Simulation summary

DFT-r2SCAN gives cubic perovskite KYbF3 in #221 a volume per atom of 16.2 A^3/atom. DFT (LDA) gives In3 Ti4 V1 in #139 (uniaxial strain ∥ [100]: +3%, transverse dimensions constant) a density of states within about 0.2 eV of the Fermi energy of 0.665 states/eV per atom. DFT-HSE06 gives Cu1 Mo1 in #51 (at the lattice parameters of MoIr) a theoretical VBM–CBM gap of 0.00 eV. DFT-r2SCAN predicts that As1 Mn1 Ru2 in #123 (all spins aligned parallel) has a density of states within about 0.4 eV of the Fermi energy of 0.516 states/eV per atom, a spin polarisation of the electronic states near the Fermi level of 67.13 % and a maximum local spin moment of 3.553 Bohr magnetons. r2SCAN+D3(BJ) gives C28H18N2O2 in P21/c (at 3 GPa) a frequency of the lowest Γ-point optical mode (negative values denote imaginary frequencies) of 25.76 cm^-1. PET-OMat-S (machine-learned potential) predicts that Ca3 N8 Na1 Ta4 in #166 (uniaxial [11-20] strain of -1.5%) has a total energy per atom referenced to zero strain of 2.958 meV/atom and a σ_uniaxial (tensile > 0) of -5.285 GPa. AM05 predicts that Al1 As1 Ba1 O8 P1 in #156 (+3.6% shear, axes [1-100] and [0001]) has a density of states within about 0.4 eV of the Fermi energy of 0.523 states/eV per atom. DFT-HSE06 predicts that ordered Mg0.25Zn0.75Se in #12 has an average distance from the Zn site to its 6 nearest neighbors of 2.694 Å.